HSE06@PBE gives SiO2 [I41/amd] a calculated band-gap energy of 7.96 eV. Measurements on SiO2 (phase not stated) find a band gap of 9.0 eV (indirect). PBE gives Cs2LiInCl6 [Fm-3m] a calculated band-gap energy of 2.77 eV.